{"compound": "bare W(110)", "system": "MoCl5 adsorbed on a full inhibitor layer of hexafluoroacetylacetone (enol) (bound by Hhfac → C5HO2F6* + ½ H2; 2.0 per nm²), 1.48 nm² cell", "method": "transition-state theory on optB88-vdW//r2SCAN+rVV10", "remark": "not checked against measurements; with estimated vibrations", "Arrhenius E_des for intact molecular desorption at 400 °C [eV]": 2.18, "log10[k_des,mol (s⁻¹)] at 250 °C": -2.3, "log10[k_des,mol (s⁻¹)] at 400 °C": 2.4, "log10[k_des,mol (s⁻¹)] at 550 °C": 5.3}
{"compound": "amorphous Ta2O5 (4.7 OH per nm²) with Ru(tmm)(CO)3 chemisorbed as O-Ru(CO)3(tmm·H)* via H transfer from O-H* to the tmm ligand", "system": "H2 adsorbed, 1.27 nm² cell", "method": "transition-state theory on optB88-vdW//r2SCAN+rVV10", "remark": "not checked against measurements; one patch of a glass that a learned potential made; the slab has a lower form", "Arrhenius E_des for intact molecular desorption at 250 °C [eV]": 0.20, "log10[k_des,mol (s⁻¹)] at 150 °C": 10.2, "log10[k_des,mol (s⁻¹)] at 250 °C": 10.6, "log10[k_des,mol (s⁻¹)] at 350 °C": 10.9, "log10[k_des,mol (s⁻¹)] at 450 °C": 11.1}
{"compound": "amorphous Si3N4 with 4.3×10¹⁴ cm⁻² NH2 and 4.3×10¹⁴ cm⁻² NH", "system": "HfCl4 adsorbed on a full inhibitor layer of trichloro(propyl)silane (bound by Si(nPr)Cl3 + H* → SiC3H7Cl2* + HCl; 2.6 per nm²), 1.16 nm² cell", "method": "transition-state theory on HSE06-D3(BJ)//r2SCAN+rVV10", "remark": "not checked against measurements; one patch of a glass that a learned potential made; the slab has a lower form; with estimated vibrations", "Arrhenius E_des for intact molecular desorption at 250 °C [eV]": 0.77, "log10[k_des,mol (s⁻¹)] at 150 °C": 9.7, "log10[k_des,mol (s⁻¹)] at 250 °C": 11.4, "log10[k_des,mol (s⁻¹)] at 350 °C": 12.6}
{"compound": "amorphous SiO2 with 4.1 OH per nm²", "system": "tetrakis(dimethylamido)hafnium adsorbed on a full inhibitor layer of 1,2,4-triazole (bound by triazole + OH* → C2H2N3* + H2O; 3.4 per nm²), less one molecule per cell,, 1.45 nm² cell", "method": "transition-state theory on r2SCAN+rVV10", "remark": "not checked against measurements; one patch of a glass that a learned potential made; the slab has a lower form; with estimated vibrations", "Arrhenius E_des for intact molecular desorption at 250 °C [eV]": 1.09, "log10 of the prefactor of molecular desorption in s⁻¹ at 250 °C": 22.3, "log10[k_des,mol (s⁻¹)] at 150 °C": 9.3, "log10[k_des,mol (s⁻¹)] at 250 °C": 11.8}
{"compound": "unpassivated a-Al2O3 slab without adsorbates", "system": "tetrakis(dimethylamido)hafnium adsorbed on a full inhibitor layer of (dimethylamino)trimethylsilane (bound by SiMe3(NMe2) → SiC4H12N* + CH3*; 0.9 per nm²), 1.11 nm² cell", "method": "transition-state theory on optB88-vdW//r2SCAN+rVV10", "remark": "not checked against measurements; one patch of a glass that a learned potential made; with estimated vibrations", "Arrhenius E_des for intact molecular desorption at 250 °C [eV]": 1.29, "log10[k_des,mol (s⁻¹)] at 150 °C": 3.6, "log10[k_des,mol (s⁻¹)] at 250 °C": 6.6, "log10[k_des,mol (s⁻¹)] at 350 °C": 8.6}
{"compound": "a-HfO2 with an OH site density of 6.7 sites/nm²", "system": "PH3 adsorbed, 1.19 nm² cell", "method": "transition-state theory on ωB97M-V//r2SCAN+rVV10", "remark": "not checked against measurements; one patch of a glass that a learned potential made", "Arrhenius E_des for intact molecular desorption at 250 °C [eV]": 0.49, "log10[k_des,mol (s⁻¹)] at 150 °C": 9.0, "log10[k_des,mol (s⁻¹)] at 250 °C": 10.1, "log10[k_des,mol (s⁻¹)] at 350 °C": 10.9, "log10[k_des,mol (s⁻¹)] at 450 °C": 11.4}
{"compound": "Ru (0001), bare", "system": "tetrakis(dimethylamido)hafnium adsorbed on a full inhibitor layer of acetylacetone (enol) (bound by Hacac → C5H7O2* + ½ H2; 2.5 per nm²), 1.57 nm² cell", "method": "transition-state theory on rev-vdW-DF2//r2SCAN+rVV10", "remark": "not checked against measurements; with estimated vibrations", "Arrhenius E_des for intact molecular desorption at 250 °C [eV]": 0.71, "log10[k_des,mol (s⁻¹)] at 150 °C": 10.6, "log10[k_des,mol (s⁻¹)] at 250 °C": 12.2}
{"compound": "clean TiN(100)", "system": "MoOCl4 adsorbed on a full inhibitor layer of aniline (bound by aniline → C6H6N* + ½ H2; 4.5 per nm²), 1.78 nm² cell", "method": "transition-state theory on r2SCAN+rVV10", "remark": "not checked against measurements; its electronic state is in doubt; the adsorbed precursor is ionized, so this holds only at about one per cell; with estimated vibrations", "Arrhenius E_des for intact molecular desorption at 400 °C [eV]": 1.29, "log10 of the prefactor of molecular desorption in s⁻¹ at 400 °C": 16.6, "log10[k_des,mol (s⁻¹)] at 250 °C": 4.1, "log10[k_des,mol (s⁻¹)] at 400 °C": 6.9, "log10[k_des,mol (s⁻¹)] at 550 °C": 8.6}
{"compound": "Mo (110), bare", "system": "TaCl5 adsorbed, 1.12 nm² cell", "method": "transition-state theory on rev-vdW-DF2//r2SCAN+rVV10", "remark": "this method missed its lab check on desorption", "Arrhenius E_des for intact molecular desorption at 250 °C [eV]": 4.21, "log10[k_des,mol (s⁻¹)] at 150 °C": -32.7, "log10[k_des,mol (s⁻¹)] at 250 °C": -23.1, "log10[k_des,mol (s⁻¹)] at 350 °C": -16.7, "log10[k_des,mol (s⁻¹)] at 450 °C": -12.0}
{"compound": "Cu (111), bare", "system": "tetrakis(dimethylamido)hafnium adsorbed on a full inhibitor layer of trichloro(propyl)silane (bound by Si(nPr)Cl3 → SiC3H7Cl2* + Cl*; 2.0 per nm²), less one molecule per cell,, 1.48 nm² cell", "method": "transition-state theory on r2SCAN+rVV10", "remark": "not checked against measurements; with estimated vibrations", "Arrhenius E_des for intact molecular desorption at 250 °C [eV]": 1.14, "log10 of the prefactor of molecular desorption in s⁻¹ at 250 °C": 19.1, "log10[k_des,mol (s⁻¹)] at 150 °C": 5.5, "log10[k_des,mol (s⁻¹)] at 250 °C": 8.1, "log10[k_des,mol (s⁻¹)] at 350 °C": 9.9}